{"compound": "Fe7Co", "space_group": "Im-3m", "method": "r2SCAN meta-GGA", "on-site magnetic moment m_Co [μB]": 1.93}